| Formula | Symmetry | System | Method | Surface energy σ [J/m²] |
|---|---|---|---|---|
| O$_{9}$Sr$_{3}$Ti$_{2}$V(100) surface | No. 12 | terminated by half a plane of O, with SrTi beneath | r2SCAN+U | 1.18 |